Simulation summary

Within HSE06@PBE, trigonal CdMg3S3Te (space group P3m1, No. 156) (+2% biaxial strain parallel to (0001), zero out-of-plane strain) is found to have a computed smallest direct gap of 1.749 eV. monoclinic W2S3Se (space group Cm, No. 8) was studied in PBE0, where its computed smallest direct gap equals 2.733 eV.